Simulation summary

gaseous LaBr2(NH2)⁺, doublet, cation of: amidodibromolanthanum by ωB97X-D3(BJ) -> shortest La-Br distance (center to ligand) 2.648 Å, longest La-Br distance (center to ligand) 2.690 Å, La-N distance 2.491 Å, Br-La-Br angle 109 degrees, smallest Br-La-N angle 69 degrees, largest Br-La-N angle 98 degrees